gas-phase dissociative electron attachment e⁻ + Ru(Me-amd) → Ru + Me-amd⁻, Me-amd: N,N'-dimethylacetamidinato
functional: PBE0-D3(BJ)//ωB97X-D3(BJ)
remark: not checked against measurements; a ground state's spin is unsure; an atom's spin-orbit lowering may be too small
thermodynamic threshold energy at 0 K: 1.10 eV

Mn at the (10-11)[1-210] symmetric tilt grain boundary in hcp Ru, substituting for Ru, 2.53 solute atoms per nm²
functional: LDA + Landauer transport
remark: the same calculation in r2SCAN missed its lab check on pure metals' clean boundaries; the functionals differ widely on the added resistance; what a magnetic solute adds depends strongly on the functional; the functionals differ on the solute's moment; may not be converged; its magnetic state is unsure
spin-up specific resistance: 0.567 fΩ m²
RA of the spin-down channel alone: 0.593 fΩ m²

gaseous SbO(OH)2, name: dihydroxooxoantimony
functional: ωB97X-D3(BJ)
Hirshfeld spin population on each OH ligand: 0.02

InGaZnO4 (amorphous, low density, 5.24 g/cm³), Zn atom (bonded to 3 O; 3.14 Å from the defect) at an O vacancy (charge +2; the missing O was bonded to 2 Ga and 1 Zn; nearest metals Zn at 2.8 Å, Ga at 3.0 Å, Ga at 3.1 Å, Ga at 3.1 Å and Zn at 3.1 Å)
functional: LAK on r2SCAN geometries
remark: such values missed their lab check; a learned potential made the glass; includes a lasting rearrangement of the glass
⁶⁷Zn NMR quadrupolar coupling parameter C_Q: 45.4 MHz

reorganized amorphous SiO2 surface with OH termination after HF adsorption to a coverage of 2.8 nm⁻², surface unit cell of 1.45 nm²
functional: r2SCAN+rVV10
remark: a rebuilt layer, which a real surface needn't reach; from a provisional projection; one patch of a glass that a learned potential made
mean ICOHP for F-Si pairs where the added F binds to 1 Si: -9.05 eV
ICOBI-derived mean bond order of F–Si bonds formed by added F having 1 Si in the first coordination shell: 0.67

Al(CH3)Br2* → Al(CH3)Br* + Br* on Mo(321)
functional: r2SCAN+rVV10//rev-vdW-DF2
remark: the same calculation in rev-vdW-DF2 missed its lab check; no saddle, as the path falls straight to the products; a reactant or product has no intact minimum; further bonds break past the saddle
barrier along the proposed path, relative to the gas-phase reactant: -3.57 eV

amorphous BN with sp² bonding, reaction B-N + H2 → B-H + H-N of one molecule with one B-N bond, attack on B bonded to 3 N, cleaving one typical 1.46 Å bond to N that links 3 B, at 119° and 129° to that bond
functional: r2SCAN+rVV10
remark: the glass is a bond-switching model; the attacked bond doesn't fully break
ΔE_ZPE at the TS (vs. free gas + empty glass): 0.12 eV
zero-point energy correction to the reaction energy (relative to the free gas and the empty glass): 0.30 eV

wurtzite Al0.67Sc0.33N with Zn on 6.25% of the cation sites and compensating vacancies on 2.08% of the N sites, stress-free, one quasi-random Al29Sc16Zn3N47 cell, lowest unconstrained path found for polarization reversal in 48 formula units
functional: r2SCAN+rVV10
volume per cation site at the transition state: 23.55 Å^3
saddle-point c/a ratio: 1.522
theoretical bandgap (at the transition state): 1.84 eV

beta-Ga2O3, V_O–V_O, 3-fold Ga-coordinated O site (mean distance 1.91 Å) and 3-fold Ga-coordinated O site (mean distance 1.87 Å), total magnetic moment 0 μB for q = +2 and 1 μB for q = +1
functional: DD-r2SCAN
remark: one charge is never the lowest (negative U); from an extrapolated curve; such barriers missed their lab check, and real ones can be far lower
classical activation energy for electron capture at charge +2, from the CC diagram: 0.00 eV
Marcus-theory energy barrier to electron capture, initial charge +2: 0.00 eV

monoclinic HfO2, C_O–N_O, charge +2, spin 1/2, on the O site with 3 Hf at a mean 2.08 Å and the O site with 3 Hf at a mean 2.08 Å, about C1 symmetry, nucleus: N with 1 C at 1.24 Å and 3 Hf at 2.25 to 2.63 Å, part of the defect, 1.24 Å from the atom with the most spin
functional: HSE06
¹⁴N Fermi contact hyperfine constant: 0.54 MHz
nitrogen-14 anisotropic hyperfine parameter (A∥ − a)/2: 10.9 MHz
quadrupolar coupling constant CQ for nitrogen-14: 2.17 MHz
quadrupolar asymmetry parameter ηQ: 0.68
∫(ρ↑ − ρ↓) dV over the atom's Voronoi cell: 0.217 electrons
atomic s spin population ρs (PAW sphere): 0.002 electrons

clean Si(111)-2×2 with adatoms, band of the scissor of PH2 bonded to Si (one mode per cell) at the reacting site after the step PH3(g) → PH2* + H* (at an adatom and the nearest rest atom (bare Si and bare Si)), 1.5 nm² supercell
functional: r2SCAN+rVV10
remark: the product may have lower forms
ν̃_harm: 1069 1/cm
harmonic frequency with H replaced by D: 768 1/cm

zinc-blende AsGa, Sc_Ga, chemical potentials referenced to the elemental phases
functional: HSE06
remark: a hybrid suits this metal reservoir poorly; not checked against measurements
defect formation energy with EF halfway between the VBM and CBM: -0.56 eV
defect charge state q (EF at midgap): 0.00 e
formation energy E_f of the defect with charge 0 for a Fermi level at the top of the valence band: -0.56 eV

reaction Al(C2H5)3* + CuI* → Al(C2H5)3I* + Cu* on the Al-terminated θ-CuAl2(001) surface
functional: rev-vdW-DF2
remark: this method missed its lab check; the surface itself rearranges; further bonds break past the saddle
barrier height from the separately adsorbed reactants: 0.51 eV

CO on CoSi2(111) with Si termination and an Co precoverage of 2.7 per nm², 1.12 nm² surface supercell
functional: optB88-vdW//rev-vdW-DF2
remark: the same calculation in rev-vdW-DF2 missed its lab check on clean surfaces; the program warned about an electronic state
ΔE_ads (negative for stable adsorption): -2.06 eV
adsorption energy difference from the bare surface (positive if weaker): -0.61 eV

an O vacancy holding one H in amorphous In-Ga-Zn oxide (In:Ga:Zn = 1:1:2), mean over 3 sites with 1 Ga + 2 Zn around the site
functional: HSE06
remark: a learned potential made the glass; not checked against measurements
ΔEr per H, empty vacancy (charge 0) + H2(g) → filled vacancy (charge +1), Fermi level at the conduction-band minimum, negative = exothermic: -0.55 eV
ΔEr per H, empty vacancy (charge +2) + H2(g) → filled vacancy (charge +1), Fermi level at the conduction-band minimum, negative = exothermic: -0.59 eV

alpha-Al2O3 (#167), Mn_Al, ground-state structure at each charge state q
functional: r²SCAN
remark: the supercell may bias an open shell's anisotropy; not checked against measurements
algebraically smallest eigenvalue of Pij, the elastic dipole tensor, in the 0 charge state (positive if the crystal expands): 2.5 eV
second-largest principal component of the elastic dipole tensor for charge state 0 (positive if the defect expands the lattice): 7.8 eV
largest eigenvalue of the defect force-dipole tensor at charge 0 (positive when the defect expands the lattice): 9.1 eV

gas-phase reaction cyclo[C(CH2CH3)(SiCl3)CHCHCHCH] → cyclo[C(SiCl3)CHCHCHCH] + C2H5
functional: r2SCAN+rVV10//PBE0-D3(BJ)
molar enthalpy of reaction at 298 K: 259.9 kJ mol⁻¹

gaseous P(SiH3)3⁺, doublet, cation of: tris(silyl)phosphine
functional: ωB97X-D3(BJ)
zero-point vibrational energy: 2.108 eV

a shorted capacitor of tetragonal (P4mm) PbTiO3 (001) between Rh(001) electrodes, 17 cation planes thick, ending in TiO2, fcc Rh strained to fit the film, abrupt single-domain model
functional: LDA on r2SCAN+rVV10 geometries
remark: the same calculation in r2SCAN+rVV10 missed its lab check; carriers spilled into the film in r2SCAN+rVV10, so barriers and fields reflect a pinned band edge, not the interface; includes any change in the interface's bonding
Φn(P away from electrode) − Φn(P toward electrode): 0.79 eV

HfO2 in the tetragonal P42/nmc phase with 3.12% calcium and 6.25% niobium substitution on the cation sublattice, zero external stress, random alloy modelled by one Hf29Nb2CaO64 SQS
functional: LDA
remark: not checked against measurements; the tetragonal cell is distorted, and is tetragonal only on average
theoretical bandgap (counting any defect levels): 3.30 eV

B2 RuAl (Pm-3m), Mg on Al's site
functional: PBEsol
remark: not checked against measurements
formation energy change ΔE_form for a -1.5% hydrostatic change in cell volume: 58 meV
formation energy change ΔE_form for a +1.5% hydrostatic change in cell volume: -59 meV
strain-induced change in formation energy, (001) biaxial strain of -2%: 70 meV
strain-induced change in formation energy, (001) biaxial strain of +2%: -94 meV
ΔEf at -1% strain under uniaxial stress along [100]: 13 meV
ΔEf at +1% strain under uniaxial stress along [100]: -15 meV

Cu (111), bare, (cyclopentadienyl)tris(dimethylamido)hafnium adsorbed on a full inhibitor layer of pyrrole (bound by pyrrole → C4H4N* + ½ H2; 4.0 per nm²), less one molecule per cell,, 1.48 nm² surface unit cell
functional: rev-vdW-DF2//r2SCAN+rVV10
remark: not checked against measurements
adsorption energy of the intact molecule, negative when bound: -0.95 eV

O3 on Rh(111) with 3.0 preadsorbed CH2CHCH2 per nm², 1.01 nm² surface supercell
functional: rev-vdW-DF2
remark: this method missed its lab check on clean surfaces; includes a transfer of charge that depends on the cell, and is probably overstated; an adsorbed state may be short-lived; only a state on top of the layer, and a chemisorbed one may have been missed; it may split as it lands
ΔE_ads (negative for stable adsorption): -0.86 eV

monoclinic ZrO2 (P21/c), Cl on O's site next to N on O's site, charge 0, on the O site with 3 Zr at 2.05 to 2.16 Å and the O site with 4 Zr at 2.15 to 2.27 Å
functional: r²SCAN
remark: such values missed their lab check
initial-state O 1s core-level shift (ΔBE) from pristine bulk for one atom in the shell 3.9 Å from the defect center, ranked 2nd of the shell's 3 site classes by decreasing value: -0.04 eV
initial-state O 1s ΔBE referenced to the defect-free host (1 atom, distance to defect center 3.9 Å, algebraic maximum over 3 nonequivalent sites at that distance): 0.04 eV
O 1s EB(defective) − EB(pristine) in the initial-state picture for an atom 4.5 Å from the defect centre: 0.21 eV
O 1s EB(defective) − EB(pristine) in the initial-state picture for an atom 4.7 Å from the defect centre: 0.22 eV
O 1s EB(defective) − EB(pristine) in the initial-state picture for an atom 5.3 Å from the defect centre: 0.40 eV

initially bare Si0.5Ge0.5(100), with buckled dimers (p(2×2)), after adsorbing 1.6 HF per nm², reaction HF(g) → HF(surface, split or whole), surface unit cell of 1.23 nm²
functional: rev-vdW-DF2//r2SCAN+rVV10
remark: r2SCAN+rVV10 missed its lab check on metals; one random arrangement of the alloy
mean energy of reaction for building up this coverage from zero: -2.36 eV
mean ΔE_rxn from 0.8 nm⁻² up to this coverage: -2.49 eV

amorphous Si36N22C28H54 (SiCN:H, [H] = 39 at.%), reaction Si-N + NH3 → Si-NH2 + H-N of one molecule with one Si-N bond, cleavage of one typical 1.77 Å bond between the attacked Si (bonded to 1 N, 3 C) and N (bonded to 3 Si, at 113° and 119° to the cleaved bond)
functional: r2SCAN+rVV10
remark: the glass is a bond-switching model; rough, as the saddle's unstable mode wasn't resolved
ΔE_ZPE at the TS (vs. free gas + empty glass): 0.07 eV

surface reaction Ni(C2H5)Cl(ads) + H(ads) → NiCl(ads) + C2H6(ads) on Al/Ni-terminated NiAl(110)
functional: r2SCAN+rVV10//rev-vdW-DF2
remark: the same calculation in rev-vdW-DF2 missed its lab check; the saddle is only one stage's, and another may be higher; DFT didn't follow the whole path
barrier height from the separately adsorbed reactants: 0.40 eV

electron-induced loss of a singly charged chlorine cation from gas-phase NbF2Cl3 leaving neutral NbF2Cl2 and 2 free electrons
functional: r2SCAN-D4//ωB97X-D3(BJ)
remark: not checked against measurements
thermodynamic threshold energy at 0 K: 16.53 eV

gas-phase reaction Pt(MeCp)(CH3)3 → Pt(MeCp)(CH3) + C2H6
functional: ωB97M(2)//PBE0-D3(BJ)
remark: the same calculation in ωB97M-V missed its lab check on main-group barriers
one-step enthalpy of activation, 298 K: 199.4 kJ mol⁻¹

4H-CSi (#186), Cu_i, 4H host, 1×10²⁰ defects per cm³ in charge state +1, scattering by free electrons and holes omitted
functional: r2SCAN + T-matrix and Boltzmann transport
remark: this method missed its lab check on dopants that give free carriers; the defect's scattering is probably a little low
lattice thermal conductivity perpendicular to the c axis at room temperature: 194 W/(m·K)
κL ∥ c at room temperature: 166 W/(m·K)

IrSi (#62), ideal stoichiometry
functional: r2SCAN + transition-state theory with r2SCAN vibrations
remark: this method missed its lab check on diffusion in compounds; the perfect crystal would probably distort at 0 K; a lower path may exist; the crystal distorts easily, so it may depend on the cell; may not be converged with the cell's size
activation energy for net-transport (non-tracer) diffusion of Si along the c axis at 300 °C: 3.43 eV
log10 of the mass-transport (non-tracer) diffusion coefficient of Si along the c axis in cm²/s at 100 °C: -50.4
log10 of the mass-transport (non-tracer) diffusion coefficient of Si along the c axis in cm²/s at 300 °C: -34.2
log10 of the mass-transport (non-tracer) diffusion coefficient of Si along the c axis in cm²/s at 400 °C: -29.7
D0,c(Si), net-transport diffusivity, not tracer: 0.0001 cm²/s
activation volume of the non-tracer, net-transport diffusivity of Si in the [001] direction: 1.00 atomic volumes

a-In–Ga–Zn–O with cation ratio In:Ga:Zn = 10:1:1, O atom (bonded to 3 In at 2.14 to 2.20 Å), defect-free, melt-quenched sample 1
functional: r²SCAN
remark: such values missed their lab check; a learned potential made the glass; the sign means little, as η is near 1
¹⁷O quadrupolar coupling constant C_Q: -1.98 MHz
ηQ: 1